First-principles data

We ran HSE06 on r2SCAN geometries on an O atom (of a hydroxyl; neighbours Ga at 1.97 Å (which has 5 O), In at 2.15 Å (6 O); H at 0.975 Å; 0.98 Å from the defect) at interstitial H (charge -1; as a hydroxyl; nearest metals Zn at 2.2 Å, Zn at 2.3 Å, Ga at 2.4 Å, In at 2.7 Å and In at 3.0 Å) in am-InGaZnO₄ (remark: such values missed their lab check; a learned potential made the glass; it may ionize in a larger cell; metals trap two of the electrons, and in HSE06 such forms are almost never as stable as charge +1; includes a lasting rearrangement of the glass; the sign means little, as η is near 1) and found that its ¹⁷O C_Q is 5.66 MHz and its electric field gradient asymmetry parameter is 0.84.